[B2GP-PLYP-D3(BJ)//ωB97X-D3(BJ)] gas-phase dissociative electron attachment e⁻ + AlCl2(Me-amd) → AlCl2 + Me-amd⁻, Me-amd: N,N'-dimethylacetamidinato (remark: not checked against measurements): thermochemical reaction threshold ΔE(0 K) = 3.67 eV
[DFT-r2SCAN] diamond-cubic Ge (Fd-3m), Si on Ge's site next to interstitial O, at the measured lattice, charge 0: net Bader charge of one germanium atom located 2.5 Å from the center of the defect, for the lower-valued of 2 kinds of site there = -0.10 e, Bader charge on a single Ge atom at 2.5 Å from the defect centre, the higher of 2 distinct values there = 0.55 e, ⟨q_Bader⟩ over 2 Ge atoms at 2.8 Å from the defect centre = -0.14 e, Bader effective charge of an individual Ge atom at a distance of 3.7 Å from the defect center = 0.01 e, ⟨q_Bader⟩ over 3 Ge atoms at 3.8 Å from the defect centre = 0.00 e, Bader effective charge of an individual Ge atom at a distance of 3.9 Å from the defect center = -0.03 e
[transition-state theory on HSE06-D3(BJ)//r²SCAN+rVV10] amorphous SiO2 surface bearing 4.1 OH groups per nm², H2 adsorbed on a full inhibitor layer of hexamethyldisilazane (bound by SiMe3(NHSiMe3) + H* → SiC3H9* + SiC3H11N; 2.8 per nm²), 1.45 nm² cell, gas at 10 Pa (remark: r2SCAN+rVV10 missed its lab check on layers' densities and losses; one patch of a glass that a learned potential made; the slab has a lower form): log10(θ) at adsorption-desorption equilibrium for the intact molecule, 250 °C, reactions ignored = -6.5
[ωB97M-V//ωB97X-D3(BJ)] gas-phase ion-pair dissociation e⁻ + CF3CO → CF2CO⁺ + F⁻ + e⁻, parent molecule: trifluoroacetyl radical (remark: not checked against measurements): thermochemical reaction threshold ΔE(0 K) = 9.79 eV
[rev-vdW-DF2] dissociation of adsorbed Si3H8 into adsorbed SiH3SiH2SiH2 and adsorbed H on the Ru/Si-terminated (110) surface of CsCl-type RuSi (remark: the surface itself rearranges; it probably has a faster way to split): dTS(Si-H), breaking bond = 2.35 angstrom, absolute value of the transition-state imaginary frequency, frozen slab = 108 cm-1, total net Bader charge of the adsorbed species in the TS geometry = 0.15 e, ZPE(TS) − ZPE(reactant state) = -0.05 eV
[DFT-r2SCAN] HfN (Fm-3m, no. 225), Ta diffusion by exchange with a vacancy, on Hf's site, paired with a vacancy of Hf (remark: not checked against measurements; activation energies built on it missed their lab check): 3D migration barrier = 4.60 eV, peak energy of the highest impurity–vacancy exchange step, measured from the most strongly bound impurity–vacancy pair = 4.60 eV
[CCSD(T)//PBE0-D3(BJ)] gas-phase reaction ZnH2 + H2O → ZnH(OH) + H2 (remark: not checked against measurements; the barrier from the reactants' complex may be much higher): ΔH^‡ at 298 K for one step, referenced to isolated reactants = 65.0 kJ mol⁻¹
[r²SCAN on HSE06 geometries] MgO (Fm-3m, no. 225), point defect B_{Mg}, charge 0, spin 1/2, about C3v symmetry, nucleus: Mg with 6 O at 2.05 to 2.38 Å, 3.89 Å from the atom with the most spin, mean of 3 alike: ²⁵Mg nuclear quadrupole coupling constant = 7.98 MHz, spin density integrated over the atom's Voronoi cell = 0.006 electrons
[HSE06 ΔSCF on r²SCAN+rVV10 geometries] pristine am-InGaZnO4 surface, Zn atom (bonded to 2 C, and to O and Zn of the surface) of intact adsorbed ZnEt2, coverage 0.86 per nm² (remark: its lab check passed, but had no case like this; one small patch, and a learned potential made the glass; at best metastable, as a reacted form is lower): Zn 2p3/2 core-level shift with respect to the substrate line = 0.75 eV
[r²SCAN+rVV10] phosphosilicate glass (P/Si molar ratio 0.125, simulated as Si32P4O74), reaction P-O + H2 → P-H + H-O of one molecule with one P-O bond, at one 1.55 Å bond picked as typical, with the attacked P bonded to 4 O, and the leaving O to 1 P and 1 Si at an angle of 145° to the bond (remark: not checked against measurements; the glass is a bond-switching model): energy of the molecular precursor state relative to the gas-phase molecule plus the empty glass = 0.16 eV
[transition-state theory on HSE06-D3(BJ)//r²SCAN+rVV10 with a ωB97M-V cluster correction] H-Si(100) surface (2×1, 1 H on each dimer atom), etch step (*Si)2(*SiH)SnF + HF(g) → (*Si)2SnF2 + *SiH2 (HF breaking the Sn-Si dimer bond; Sn in place of the reacting Si atom), 1.18 nm² cell (remark: r2SCAN+rVV10 missed its lab check on barriers): log10 of the reaction rate per free site in s⁻¹ from the gas phase at 1 Torr and 25 °C = -11.9, log10 of the reaction rate per free site in s⁻¹ from the gas phase at 1 Torr and 250 °C = -5.4, log10 of the reaction rate per free site in s⁻¹ from the gas phase at 1 Torr and 600 °C = -1.9, log10 k (k in s⁻¹, reaction from the adsorbed state, 25 °C) = -10.8, log10 k (k in s⁻¹, reaction from the adsorbed state, 250 °C) = -0.6, log10 k (k in s⁻¹, reaction from the adsorbed state, 600 °C) = 4.9
[r²SCAN + spin-orbit coupling] CrB-type HfAl (remark: not checked against measurements): SF, summed over both spins = 24.0 Å⁻², average Fermi velocity = 5.90 ×10⁵ m/s, density of states at the Fermi level = 0.514 states/(eV atom)
[LDA on r²SCAN+rVV10 geometries] 180° domain wall on the (010) plane of Pca2_1 ZrO2, with the tetragonal pattern reversed and the polar layers in register, which is locally Pbca, at -1% biaxial strain across the polar axis (remark: not checked against measurements): domain wall formation energy per unit area = -40.8 mJ/m², Eb for whole-wall migration by one step, oxygen staying within its cation tetrahedron = 400.2 mJ/m²
[HSE06 on r²SCAN+rVV10 geometries] La-substituted wurtzite AlN (16.7% cation-site substitution), (0001) film at 0% biaxial strain, one quasi-random Al40La8N48 cell, lowest unconstrained path found for polarization reversal in 48 formula units: theoretical band gap (at the transition state) = 3.40 eV
[rev-vdW-DF2] solid Nb(dmamp)2(NtBu)Cl, molecular crystal, space group P21/c, 4 formula units per primitive cell, hypothetical packing copied from the Ta analogue (remark: this method missed its lab check on differences between like compounds; this functional's sublimation energies depend on the pseudopotentials): vibrationless sublimation energy Δ_subE at 0 K = 123.7 kJ mol⁻¹, enthalpy of sublimation at 298 K, estimated as the static sublimation energy minus 2RT = 118.7 kJ mol⁻¹, crystal dissociation energy into unrelaxed monomers = 129.5 kJ mol⁻¹, ΔE_relax (isolated molecule, crystal geometry → optimized geometry) = -5.8 kJ mol⁻¹
[PBEsol ΔSCF on r²SCAN+rVV10 geometries] Mo(110) with one threefold-site O atom per two top-layer Mo atoms (2×1 periodicity), surface O atom (bonded to 3 Mo, and to Al of the adsorbate; 0.1 Å above the adsorbate-free surface's top heavy atom) beside intact adsorbed AlMe3, coverage 0.89 per nm² (remark: its lab check passed, but had no case like this; at best metastable, as a reacted form is lower): O 1s BE (vs. EF, one-point calibration to experiment) = 531.03 eV
[DFT-HSE06] H on O's site in a stack of amorphous Al2O3 between Ru(0001) electrodes, 1.1 Å from the electrode's outer plane at interface 1, at a site bonded to 2 Al + 1 Ru, 10.5×10¹³ per cm² (remark: one site in one model; the defect moves or rebonds away from this site; run without spin; only its sign was checked against measurements): electron barrier shift (positive for an increase in effective work function) = -0.52 eV
[ωB97M-V//ωB97X-D3(BJ)] gas-phase cleavage of the parent ion SbOF⁺ into the fragment ion SbF⁺ and atomic O (remark: not checked against measurements): E_diss at 0 K = 2.89 eV
[r²SCAN+rVV10] fluorinated α-Al2O3(0001) (15.3 bridging F/nm²) after adsorption of 0.7 HF/nm², removal of one surface atom as AlF3(g), 1.37 nm² cell (remark: not checked against measurements; an upper bound): ΔE_rem (minimum over sites found, any ligands supplied by the surface) = 3.78 eV
[r²SCAN+rVV10//rev-vdW-DF2] reaction Mo((CH3)3CN)2* → Mo(CH3C(CH2)(CH3)N)((CH3)3CN)* + H* on Si-terminated Mo3Si(110) (remark: this method puts whole depositions too far uphill): ΔE_rxn (species adsorbed separately) = 0.48 eV
[PBE0-D3(BJ)//ωB97X-D3(BJ)] gas-phase dissociative ionization e⁻ + AcOtBu → CH3C(O)OC(CH3)2⁺ + CH3 + 2 e⁻, parent molecule: tert-butyl acetate: thermochemical reaction threshold ΔE(0 K) = 9.90 eV
[r²SCAN+rVV10] one molecule of HF on freestanding holey graphene with one carbon hexagon removed and the 6 C atoms bordering the hole exchanged for N, at the transition state for passing through (remark: within the noise): wavenumber of the imaginary mode along the path with the sheet atoms held in place = 97 cm-1
[DFT-PBEsol] dual cation-doped m-HfO2 (P21/c) with Al on 12.5% and Ce on 6.25% of cation sites and charge-compensating vacancies on 3.12% of O sites, stress-free, one quasi-random Hf26Al4Ce2O62 cell: mean static k value at fixed strain = 19.3, lowest principal static dielectric constant at constant strain = 16.7, intermediate principal value of the clamped static dielectric tensor = 19.4, highest principal component of the static clamped-strain permittivity = 22.0
[a mean-field microkinetic model on RPBE//rev-vdW-DF2 (worse than guessing on published processes)] thermal ALD of Rh on Rh(111) from Rh(acac)(cod), then N2H4, doses: 10 Pa for 2 s then 100 Pa for 10 s, with 5 s purges, acac: acetylacetonate, cod: 1,5-cyclooctadiene (remark: this model missed its lab check; the model has no sink for the precursor's carbon, so any that stays limits growth; no growth of Rh; that may be false, as this functional puts deposition too far uphill): net growth per cycle of rhodium at a deposition temperature of 100 °C = 0.00 atoms/nm², net growth per cycle of rhodium at a deposition temperature of 200 °C = 0.00 atoms/nm², net growth per cycle of rhodium at a deposition temperature of 300 °C = 0.00 atoms/nm², net growth per cycle of rhodium at a deposition temperature of 400 °C = 0.00 atoms/nm²
[HSE06-D3(BJ)//r²SCAN+rVV10] fluorinated bixbyite In2O3(111), F areal density 3.4 × 10¹⁴ cm⁻², reaction In* + 3 F* + 2 NH3(g) → In vacancy + InF3(NH3)2(g) at a top In atom (originally bonded to 3 O and 3 F), 1.78 nm² cell (remark: not checked against measurements): overall energy of reaction per atom etched = 3.57 eV
[r²SCAN+rVV10] 3-atom copper nucleus on the surface of monolayer MoS2, lowest form found, unreacted with the surface (remark: this method missed its lab check): average adatom–adatom binding energy per atom of the cluster, isolated-adatom reference (positive = attractive) = 0.47 eV, detachment energy of one atom to an isolated adatom = 0.92 eV, per-atom energy with the bulk metal as zero = 1.88 eV, binding energy per atom relative to free atoms (positive = bound) = 2.25 eV
[DFT-HSE06] V_O with added H near the a-HfO2/a-InGa3Zn2O8 interface, 1.0 Å into the amorphous HfO2 from interface 1 (remark: one site in one model; includes a wider rearrangement of the stack; a lower structure may be missing; the passivant doesn't stay bonded at the defect; not checked against measurements): reaction energy of passivation with H2 as the atomic reservoir, EF at midgap of amorphous InGa3Zn2O8 (negative if exothermic) = -1.68 eV
[r²SCAN+rVV10//rev-vdW-DF2] the reaction SiI3CH2CHCH2* → CH2CHCH2* + SiI3* on Si-terminated CoSi2(111) (remark: the same calculation in rev-vdW-DF2 missed its lab check): activation energy from the adsorbed reactant = 1.47 eV, transition-state energy relative to the gas-phase reactant = 0.23 eV
[B2GP-PLYP-D3(BJ)//ωB97X-D3(BJ)] the gas-phase dissociative electron attachment e⁻ + HSO2 → SO2⁻ + H (remark: not checked against measurements): thermochemical reaction threshold ΔE(0 K) = -0.46 eV
[harmonic transition-state theory on r²SCAN+rVV10//rev-vdW-DF2] splitting of an adsorbed CCH2CH2C molecule into 2 CH2C adspecies on Ir(111) (remark: the same calculation in rev-vdW-DF2 missed its lab check on barriers): 200 °C forward rate constant, log10(k/s⁻¹) = -2.4, 300 °C forward rate constant, log10(k/s⁻¹) = 0.6, 400 °C forward rate constant, log10(k/s⁻¹) = 2.6, log10(k_rev/s⁻¹) at 300 °C, per site at unit coverages = -0.9
[PW6B95-D3(BJ)//ωB97X-D3(BJ)] the reactant complex of the gas-phase abstraction MoOF4 + CH3 → MoOF3 + CH3F, doublet (remark: not checked against measurements): enthalpy change from the free reactants at 298 K = -23.1 kJ mol⁻¹
[DFT-PBEsol] AlN(0001) with a full mixed monolayer on the first-layer Al atoms (75% NH2, 25% NH3), band of the wag of NH2 bonded to Al (mixed with the rock of NH2 bonded to Al; motion of the slab's own bonds; the highest in wavenumber of 3 such; one mode per cell), 1.0 nm² cell (remark: not checked against measurements; the slab has an unscreened polarization field; rough, from few k-points): IR intensity per cell summed over both in-plane directions = 0.0 km/mol